According to DD-PBE0 on HSE06 geometries, the (Au(Si) + F(i)) complex in diamond cubic Si (No. 227) (charge 0, spin 1, about Cs symmetry, nucleus: Si with 4 Si at 2.34 to 2.36 Å, 3.73 Å from the atom with the most spin, mean of 2 alike) (remark: the ground state is unsure) has a spin density integrated over the atom's Voronoi cell of 0.040 electrons. According to r2SCAN on HSE06 geometries, O(i) in β-Si3N4 (charge +1, spin 1/2, about C1 symmetry, nucleus: Si with 4 N at 1.69 to 1.80 Å, 1.8 Å from the atom with the most spin, the lower in isotropic coupling's size of 2 such) has a spin density integrated over the atom's Voronoi cell of 0.004 electrons. At the r2SCAN on HSE06 geometries level, Mn(Si) in 4H-SiC (No. 186) (4H polytype, charge +1, spin 1, on the hexagonal site of Si, about C3v symmetry, nucleus: C with 3 Si at 1.90 Å and 1 Mn at 1.92 Å, 1.92 Å from the atom with the most spin, mean of 4 alike) (remark: may be spin-contaminated) shows a spin density integrated over the atom's Voronoi cell of -0.088 electrons. According to PBEsol on HSE06 geometries, the (B(Si) + Ge(Si)) complex in quartz (SiO2) (No. 154) (charge +1, spin 1, about C1 symmetry, nucleus: Si with 4 O at 1.59 to 1.69 Å, 1.69 Å from the atom with the most spin) (remark: HSE06, which gave the structure, may spread the hole too far) has a spin density integrated over the atom's Voronoi cell of -0.006 electrons. According to DD-PBE0 on HSE06 geometries, N(i) in monoclinic HfO2 (charge +2, spin 1/2, about C1 symmetry, nucleus: Hf with 7 O at 2.03 to 2.26 Å and 1 N at 2.93 Å, 2.93 Å from the atom with the most spin) has a spin density integrated over the atom's Voronoi cell of 0.007 electrons. According to hybrid DFT (HSE06), the (B(Ge) + H(i)) complex in zinc-blende SiGe (No. 216) (an ordered alloy, charge -1, spin 1/2, about C3v symmetry, nucleus: Si with 1 H at 1.75 Å and 3 Ge at 2.37 Å, with the most spin) (remark: this charge is never the stable one; probably depends on the cell's size) has a spin density integrated over the atom's Voronoi cell of 0.239 electrons, a site-projected net spin of s character (PAW sphere) of 0.020 electrons and a p contribution to the site's PAW-sphere spin magnetisation of 0.097 electrons.